[DFT-HSE06] Ti4PtLi (P4/mmm, tetragonal) (remark: doubtful: it relaxed to a cell whose proportions differ from the given one's by over 8%): D(E) averaged from about 0.2 eV below to about 0.2 eV above EF = 0.345 states/eV per atom
[CHGNet 0.3.0 (machine-learned potential)] NaLiH4O2BrI (Pm, monoclinic): average volume per atom = 16.3 Å3/atom
[DD-RSH-CAM] HfZrTiTeS5 (P1, triclinic): computed smallest valence-to-conduction band gap at the same k-point = 1.589 eV
[DFT-HSE06] zinc-blende GaN (F-43m): highest Γ-point phonon frequency of the simulation cell = 699.7 1/cm
[DFT-r2SCAN] rock-salt barium monoxide, -1% (001) biaxial strain: average volume per atom = 21.0 Å3/atom
[HSEsol] marcasite iridium pernitride: average volume per atom = 8.8 Å3/atom
[PET-OMAD-S+D3(BJ) (machine-learned potential)] tetrabromosilane (I-42m, tetragonal): lowest optical-branch frequency at the BZ center (negative for an imaginary mode) = 45.58 1/cm
[DFT-r2SCAN] K2AcScSe4 (P2/m, monoclinic), lattice fixed to that of K2AcYSe4 (remark: without LO-TO splitting): highest Γ-point phonon frequency = 207 1/cm
[DFT-PBEsol] CaZn2AlSi (I-4m2, tetragonal): ρ0 × λ (∥ c) = 124.5 10⁻¹⁶ Ω m²
[DFT-PBEsol] Si2Se3O (C2, monoclinic): enthalpy of formation = -0.93 eV/atom
[DFT-PBEsol] HgMg5S4Te2 (R3, rhombohedral): hole eff. mass (directional harmonic avg.) = 0.827 m_e, VRH shear modulus G = 14.26 GPa, modulus of elasticity (Hill average) = 38.75 GPa, C11 = 67.95 GPa, C12 = 39.54 GPa
[DFT-PBEsol] BaSr3CaTe5 (Cm, monoclinic) (remark: doubtful): electron band mass = 0.34 m_e